Computed values

At the HSE06 level, the (Ti_Hf–V_O) defect complex in polar orthorhombic hafnium(IV) oxide [Pca21] (charge -1, spin 1/2, on the O site with 4 Hf at a mean 2.18 Å, about C1 symmetry, nucleus: Hf with 7 O at 2.03 to 2.25 Å, 3.91 Å from the atom with the most spin) (remark: hardly checked against measurements for such a metal; the electron may be partly the host's own; the isotropic part lacks core polarization) shows an isotropic component of the ¹⁷⁷Hf hyperfine tensor of 5.18 MHz and a ¹⁷⁷Hf dipolar HFC A_dip (A∥ = A_iso + 2A_dip) of 0.34 MHz. At the HSE06 level, Y on Hf's site next to interstitial H in HfZrO4 [Pc] (polar orthorhombic phase, Hf and Zr in alternate (001) planes, charge +1, spin 1/2, about C1 symmetry, nucleus: Hf with 7 O at 2.07 to 2.16 Å and 1 H at 2.42 Å, 3.22 Å from the atom with the most spin) (remark: the isotropic part lacks core polarization) shows an isotropic component of the ¹⁷⁷Hf hyperfine tensor of -5.41 MHz and a ¹⁷⁷Hf dipolar HFC A_dip (A∥ = A_iso + 2A_dip) of -0.17 MHz.